Formula & Space group & Case & Method & Surface energy γ [J/m²] & expt. \\
\hline
rock-salt HfC & Fm-3m & (001) surface, 7.0 Å film & DFT (PBEsol) & 2.00 & HfC (phase not stated): mean surface energy = 2.13 J/m² (1723 K, multiphase equilibrium) \\
wurtzite GaP & #186 & (11$\bar{2}$0) surface, 3.9 Å film & PBEsol+D3(BJ) & 0.92 & GaP (zinc-blende, F-43m): surface energy = 1.9 J/m² ((110) face) \\